DFT results

optB86b-vdW gives Tm(OH)3 (thulium(III) hydroxide) (R3c) (remark: 4f moments left out) a net magnetic moment μ of 0.00 μB/atom.
r2SCAN meta-GGA predicts that Cs2AgCuF5 (I4mm) has a D_calc of 5.21 g/cc, an energy relative to the most stable decomposition products of 47 meV/atom and a cohesive energy Ec of 3.59 eV/atom.
r2SCAN meta-GGA predicts that Cs2PtH4 (P4_2/mnm) has a D_calc of 4.58 g/cc, an energy relative to the most stable decomposition products of -37 meV/atom and a cohesive energy Ec of 2.83 eV/atom.
r2SCAN meta-GGA predicts that Ta3B8 (Cmmm) has a volume of 9.6 Å³ per atom.